According to r2SCAN+rVV10 with HSE06 band edges, the CdS(111)B [F-43m]/AlAs(111)A [F-43m] heterojunction, fit 3 (remark: not checked against measurements) has a ΔE_v (CdS relative to AlAs) of -0.81 eV and a ΔE_c (CdS relative to AlAs) of -0.68 eV.

According to r²SCAN, a V2C/3C-SiC(110) Schottky junction has a specific interface energy γ_i of 2.42 J/m2.

According to HSE06 + SOC, Al0.3125Ga0.6875P/AlP on GaP(001) has a ΔE_c (AlP relative to Al0.3125Ga0.6875P) of -0.428 eV, a ΔE_v (Al0.3125Ga0.6875P relative to AlP) of 0.415 eV, a calculated bandgap of Al0.3125Ga0.6875P of 2.218 eV and a calculated bandgap of AlP of 2.204 eV.

According to r2SCAN with HSE06 band edges, a LaH2/N-terminated diamond(001) Schottky junction (remark: this method failed its lab check) has an n-SBH of 3.34 eV and a p-SBH of 1.95 eV.

According to r²SCAN, crystalline Hf on amorphous Al2O3 with 2 O/nm² between them (remark: a learned potential made the glass) has a vacuum work function of the separated metal slab of 4.107 eV and an unrelaxed work of separation of 3.388 J/m2.

At the r2SCAN+rVV10 level, KInTe2(110) [I4/mcm] grown on Mg3Nb6O11(10-10) [P-3m1] shows an interface separation energy of 0.55 J/m2, a shortest interatomic distance across the interface of 2.55 Å and an interface dipole Δ of -1.34 eV.

At the r2SCAN+rVV10 with HSE06 band edges level, In(001) [I4/mmm] on top of AsS2(100) [P21] (remark: this method failed a lab check: a barrier's change between two metals on one substrate) shows an n-SBH of 0.48 eV and a p-SBH of 1.57 eV.

According to HSE06 + SOC, Al0.9375Ga0.0625As0.5P0.5/Al0.0625Ga0.9375P on GaP(001) has a ΔE_c (Al0.0625Ga0.9375P relative to Al0.9375Ga0.0625As0.5P0.5) of 0.494 eV, a ΔE_v (Al0.9375Ga0.0625As0.5P0.5 relative to Al0.0625Ga0.9375P) of -0.119 eV, a calculated bandgap of Al0.9375Ga0.0625As0.5P0.5 of 1.850 eV and a calculated bandgap of Al0.0625Ga0.9375P of 2.225 eV.

At the r2SCAN with HSE06 band edges level, crystalline Cu3Mo on amorphous HfO2 with 7 O/nm² between them (remark: a learned potential made the glass; doubtful) shows a p-SBH of 2.84 eV.

At the r2SCAN+rVV10 with HSE06 band edges level, CoGa(110) [Pm-3m] on top of AgScO2(0001) [R-3m] (remark: this method failed a lab check: a barrier's change between two metals on one substrate) shows an n-SBH of 2.93 eV and a p-SBH of 0.59 eV.

According to HSE06 with r2SCAN's spin-orbit shift, the ZrSeS/ZrSSe vdW heterojunction has a calculated bandgap of ZrSSe of 1.376 eV and a calculated bandgap of ZrSeS of 1.376 eV.

According to r²SCAN, CuSi3 on amorphous ZrO2 (remark: a learned potential made the glass) has a vacuum work function of the separated metal slab of 4.754 eV and an unrelaxed work of separation of 1.877 J/m2.

At the r2SCAN+rVV10 level, K(110) on Ta2O5(100) (B-type pentoxide structure) (remark: this method failed its lab check) shows a work of interfacial separation per unit area of 0.84 J/m2, a min(W_sep, 2γ_metal) of 0.26 J/m2 and a wetting angle θ of 0 deg.

At the a dielectric-dependent hybrid + SOC level, LaScO3/Ba0.5Pb0.5Hf0.75Ti0.25O3 on PrScO3(001) shows a ΔE_v (LaScO3 relative to Ba0.5Pb0.5Hf0.75Ti0.25O3) of -0.601 eV, a calculated bandgap of LaScO3 of 6.182 eV and a calculated bandgap of Ba0.5Pb0.5Hf0.75Ti0.25O3 of 3.696 eV.

According to r2SCAN with HSE06 band edges, Tc3Sb/amorphous HfO2 (remark: a learned potential made the glass; doubtful) has a p-SBH of 3.467 eV.

At the HSE06 + SOC level, the Hg0.3125Zn0.6875S/Zn0.625Mg0.375Se heterojunction, pseudomorphic on GaAs(110) shows a ΔE_c (Zn0.625Mg0.375Se relative to Hg0.3125Zn0.6875S) of 0.850 eV, a ΔE_v (Hg0.3125Zn0.6875S relative to Zn0.625Mg0.375Se) of -0.075 eV, a calculated bandgap of Hg0.3125Zn0.6875S of 1.910 eV and a calculated bandgap of Zn0.625Mg0.375Se of 2.685 eV.